First-principles data

At the B3LYP-D4/C-PCM with no outer waters level, aqueous-phase [Cu(C3H4N2)2(OH)(H2O)2]+ (square pyramidal, doublet, ligand bound by 2 ring N, protonated at ring N ×2; ligand, in any protonation state: imidazole) shows a shortest bond length from Cu to the ligand's ring N of 1.999 Å, a longest bond length from Cu to the ligand's ring N of 2.012 Å, a Cu–OH distance of 1.909 Å, a shortest Cu–OH2 bond length of 2.116 Å and a longest Cu–O(aqua) distance of 2.411 Å.